First-principles data

Crystal; Space group; Case; Theory; Remark; Result
monoclinic ZrO2; -; substitutional tantalum on the zirconium site, spin magnetic moments of 0 and 1 μB in charge states +1 and 0, respectively; HISS; "the host also self-traps holes; such values missed their lab check"; "vertical emission energy for radiative capture of a hole by the defect in charge state 0 4.16 eV; vertical optical transition energy for hole ionization at q = +1 6.03 eV"
bare α-Al2O3(0001); -; "N atom (bonded to 2 C and Ta, and to Al of the surface; N-C 1.49 Å, N-Ta 2.22 Å, N-surface Al 1.99 Å) of intact adsorbed Ta(NMe2)5, coverage 0.73 per nm²"; r2SCAN+rVV10; "partly dissociated, with a bond stretched by over 18%; at best metastable, as a reacted form is lower"; height z (z = 0 at the top heavy atom of the adsorbate-free surface) 2.4 Å
Ru; Fm-3m, cubic; pure shear stress on the (111) plane in the [-1-12] direction; r²SCAN; past the first instability in r2SCAN; shear stress based on instantaneous area at a shear strain γ of 28% 31.0 GPa
a single Cr adatom on Ni(100); -; -; RPBE; -; "minimum adatom–Ni distance in the ground-state adsorption geometry 2.48 Å; adatom z coordinate at its ground-state site, with the clean surface's topmost atom at z = 0 1.73 Å; Bader charge q in the most favorable site 0.55 e; abs(ms) of the adatom from Hirshfeld partitioning, lowest-energy adsorption site 4.02 Bohr magnetons"
adsorbed Si on SiCl-precovered (3.8 nm⁻²) Ni-terminated δ-Ni2Si(100) (cell axes ordered b < a < c); -; in-plane cell area 1.05 nm²; rev-vdW-DF2; -; "d_min(Si–Ni), adsorbate Si to surface Ni 2.33 Å; shortest bond from adsorbate Si to surface Si 2.40 Å"
F-decorated O vacancy near the interface of amorphous Al2O3 on amorphous SiO2; -; at a depth of 0.5 Å in amorphous Al2O3 from interface 2; TASK; "one site in one model; the same calculation in HSE06 missed its lab check"; ε(+1/-1) − E_VBM, a-Al2O3 4.40 eV
amorphous In-Ga oxide (In:Ga = 2:1); -; "In atom (neighbours O at 2.09, 2.17, 2.18, 2.22 and 2.23 Å; H at 1.94 Å; nearest metal Ga at 3.09 Å; 1.94 Å from the defect) at an O vacancy holding two H (charge +2; as one H on metal and a hydroxyl; the missing O was bonded to 4 In; nearest metals In at 2.1 Å, In at 2.2 Å, In at 2.5 Å, In at 2.6 Å and Ga at 3.6 Å)"; LAK ΔSCF on r2SCAN geometries; "not checked against measurements; a learned potential made the glass; without the cell's charged background, about 0.2 eV higher per unit of positive charge"; In 3d binding energy relative to the average for indium in the defect-free film -0.10 eV
amorphous In-Ga-O with In:Ga = 3:1; -; "O atom (bonded to 3 In; to 4 In without the defect; 2.94 Å from the defect) at an O vacancy holding one H (charge +1; as H on metal; the missing O was bonded to 4 In; nearest metals In at 2.2 Å, In at 2.3 Å, In at 2.3 Å, In at 2.4 Å and In at 3.6 Å)"; HSE06 on r2SCAN geometries; "such values missed their lab check; a learned potential made the glass"; C_Q(¹⁷O) 4.95 MHz
Si2N2O; Cmc21; Ni on Si's site, charge 0, spin 2, about C1 symmetry, nucleus: O with 2 Si at 1.61 to 1.63 Å, 3.77 Å from the atom with the most spin; HSE; -; p-projected spin magnetization within the atom's PAW sphere 0.018 electrons
the aqueous cleavage of the Ge-Si bond of Ge(SiH3)(OH)2-SiH3 (a cluster model of SiGe) by water; -; 6 further explicit waters, in pure water, direct path with no adduct; ωB97M-V/SMD//B3LYP-D4; "this method missed its lab check; ωB97M-V's barriers for Ge and SiGe are far above those from measured etch rates"; "gas-phase electronic energy component of the Gibbs free energy of activation at 25 °C 96.6 kJ/mol; implicit solvation contribution to the free energy barrier at 25 °C -4.4 kJ/mol; ΔZPE‡ at 25 °C 5.1 kJ/mol; thermal enthalpy contribution to the Gibbs free energy of activation at 25 °C -5.0 kJ/mol; −TΔS‡ at 25 °C 59.1 kJ/mol"
amorphous In-Ga oxide (In:Ga = 1:1); -; "O atom (bonded to 2 In and 1 Ga; 3.05 Å from the defect) at an O vacancy (charge 0; the missing O was bonded to 1 In and 2 Ga; nearest metals Ga at 1.5 Å, In at 1.6 Å, Ga at 2.6 Å, Ga at 3.3 Å and In at 3.4 Å)"; r²SCAN; "not checked against measurements; a learned potential made the glass; with the core hole its sign may differ"; "initial-state oxygen 1s core-electron binding energy minus its mean value in the film without defects 0.15 eV; O 1s binding energy shift in the initial-state approximation, relative to the same atom without the defect -0.09 eV"
amorphous phase of In-Ga-Zn-O with 3:1:1 cation stoichiometry; -; "Zn atom (bonded to 4 O; 3.73 Å from the defect) at an O vacancy holding one H (charge +1; as H on metal; the missing O was bonded to 1 In and 2 Ga; nearest metals Ga at 1.9 Å, Ga at 2.2 Å, In at 2.8 Å, In at 3.4 Å and In at 3.5 Å)"; r²SCAN; "not checked against measurements; a learned potential made the glass; without the cell's charged background, about 0.2 eV higher per unit of positive charge; with the core hole its sign may differ"; "initial-state zinc 1s core-electron binding energy minus its mean value in the film without defects -0.21 eV; Zn 1s binding energy shift in the initial-state approximation, relative to the same atom without the defect 0.04 eV"
RhSi; Pnma, orthorhombic; vacancy-mediated tungsten diffusion, replacing rhodium, paired with a rhodium vacancy, b the shortest and c the longest axis; RPBE on r2SCAN geometries; not checked against measurements; solute–vacancy binding enthalpy at 0 K (positive when the pair is bound) 0.23 eV
wurtzite GaN; P63mc; Rh on Ga's site, charge +2; HSE06 (partly with r2SCAN force constants) + T-matrix; "not checked against measurements; the defect's scattering is probably a little low; a charged defect's resonance can depend on the cell's size; from a small supercell, whose images affect the defect strongly"; first (lowest) phonon-scattering resonance frequency, from phase shifts, whether sharp or broad 3.6 THz
monoclinic HfO2; -; defect pair of substitutional tungsten on the hafnium site and substitutional silicon on the hafnium site, charge -2, spin 1, about C1 symmetry, nucleus: O with 3 Hf at 2.04 to 2.15 Å, 2.76 Å from the atom with the most spin; r2SCAN on HSE06 geometries; "may be spin-contaminated; in a test radical the isotropic part was over 25% off the all-electron value"; "¹⁷O isotropic hyperfine coupling constant -20.8 MHz; ¹⁷O anisotropic HFCC A_aniso (A∥ = A_iso + 2A_aniso) -2.61 MHz"
C diffusion along the coincidence interface of Mo(110) with bcc Ta(110); -; 9:8 coincidence cell, rotation angle 19.5°, Ta strained by 1.1% and 1.1%; GGA-PBEsol; "the same calculation in r2SCAN missed its lab check; an idealized interface; metastable, as the host can rebuild around the defect; the defect probably lies lower away from the interface; an atom of the conductor has entered the other material"; "Em of interstitial C along [-111] 1.30 eV; Em of interstitial C along [1-12] 1.30 eV"
transition state of the gas-phase ligand exchange MoCp2Cl2 + AlH3 → MoHCpCl2 + AlH2Cp; -; triplet PES, step 1/2; ωB97X-D3(BJ); -; "d(Mo–C) for the bond broken by the reaction 2.30 Å; Mo-C Mayer bond order (bond broken by the reaction) 0.88; d(Al–H) for the bond broken by the reaction 1.67 Å; Al-H Mayer bond order (bond broken by the reaction) 0.43; molybdenum–hydrogen distance for the bond that the reaction forms 1.76 Å; Mayer bond index of the Mo-H bond that the reaction creates 0.50"
bare molybdenum (110) substrate; -; band of the symmetric N-H stretch of NH2 bonded to two Mo (one mode per cell) at the reacting site before the step NH2* → NH* + H* (earlier: NH2 is adsorbed alone), in-plane cell area of 1.1 nm²; rev-vdW-DF2; -; average length of the bonds undergoing the stretching vibration 1.026 Å
WS2; -; S knock-on, 2H stacking, PKA with 3 bonded W, 150-atom cell, 0 K, lattice from r2SCAN+rVV10, launched along [-1 0.24 0.76 0.03] (38° from a bonded neighbour), path 0.9 Å from the S atom 3.0 Å in front, one trajectory with 20.6 eV recoil energy; r2SCAN molecular dynamics; -; "distance of the primary knock-on atom (PKA) from its initial position at 39.47 fs 2.83 Å; distance of the primary knock-on atom (PKA) from its initial position at 61.55 fs 3.74 Å; distance of the primary knock-on atom (PKA) from its initial position at 90.28 fs 4.23 Å; distance of the primary knock-on atom (PKA) from its initial position at 133.09 fs 4.73 Å; distance of the primary knock-on atom (PKA) from its initial position at 199.65 fs 4.57 Å; distance of the primary knock-on atom (PKA) from its initial position at 295.62 fs 4.79 Å"
1.56 at.% Zn-substituted Ge (Fd-3m, impurity density 6.8×10²⁰ cm⁻³); -; periodic neutral impurities, r2SCAN lattice of the undoped host, spin-orbit coupling neglected, conduction band minimum taken at the L point; r²SCAN; not checked against measurements; Fermi level position below the valence band maximum of the undoped host at the same hole concentration with a jellium background 0.491 eV
anatase-phase TiO2 in which 1 In and 1 Ta replace Ti atoms in a cell of 16 formula units; -; stress-free, lowest-energy arrangement identified; HSE06 on r2SCAN+rVV10 geometries; "the same calculation in r2SCAN+rVV10 missed its lab check; the rutile cell can't hold a distortion that may lower it; these methods wrongly put other TiO2 phases below rutile"; ΔE vs. rutile -73.1 meV per formula unit
ZrSiO4; I41/amd; N on O's site next to P on Si's site, charge -1, spin 1/2, about C1 symmetry, nucleus: O with 1 P at 1.55 Å and 2 Zr at 2.25 to 2.27 Å, 2.27 Å from the atom with the most spin; HSE; this charge is never the stable one; "principal component of A(¹⁷O) with the smallest absolute value 3.95 MHz; ¹⁷O principal hyperfine coupling constant (middle by magnitude) 7.06 MHz; ¹⁷O HFC principal value Aii (greatest in magnitude) 7.87 MHz; core correction A1c to the ¹⁷O Fermi-contact hyperfine coupling 0.30 MHz"
surface step Ir(acac)3* → Ir(acac)2* + acac* on a slab of Ir(211) carrying 5.5 preadsorbed CH3 per nm²; -; 1.82 nm² cell, acac: acetylacetonate; harmonic transition-state theory on RPBE//rev-vdW-DF2; may be too fast, as any rise to the separated fragments isn't counted; log10 of the reactive uptake coefficient at 300 °C, excluding site blocking by the layer -62.2
V_O in amorphous Ga-Zn-O (Ga:Zn = 2:1 at. ratio); -; 168-atom cell, configuration 4; HISS + transition-state theory with r2SCAN prefactors; "a learned potential made the glass; not checked against measurements"; "log10 of the defect diffusion coefficient in cm²/s for charge state +2 at 100 °C -23.1; log10 of the defect diffusion coefficient in cm²/s for charge state +2 at 200 °C -18.6; log10 of the defect diffusion coefficient in cm²/s for charge state +2 at 300 °C -15.6; log10 of the defect diffusion coefficient in cm²/s for charge state +2 at 400 °C -13.5"